Calculated properties

formula, symmetry, functional, remark, result, lab value
Al2 S3, R-3c, HSE06, -, calculated least direct gap 3.70 eV, Al2 S3 (P61): band gap 4.1 eV
tetragonal TmAgTe2, -, HSE06, 4f levels left out, calculated least direct gap 1.43 eV; calculated band gap with spin-orbit coupling 1.36 eV, -
Be1 Hg3 Te4, I-42m, HSE06, -, calculated least direct gap 0.87 eV; calculated band gap with spin-orbit coupling 0.56 eV, -
ordered ZnSiAs1.5P0.5, C2, HSE06, -, calculated least direct gap 1.79 eV; calculated band gap with spin-orbit coupling 1.74 eV, -